Computed values

Calculations on InB3N2P2 (Pmm2, #25) (+1.5% biaxial strain parallel to (010)) with HSEsol yield a calculated direct gap Eg,dir of 0.776 eV and a median optical excitation energy of 2.667 eV.

Calculations on C2As2F12N2Te4 (P2_1/c, #14) (under 4 GPa pressure) with HSE06+D3(BJ) yield a calculated direct gap Eg,dir of 1.991 eV.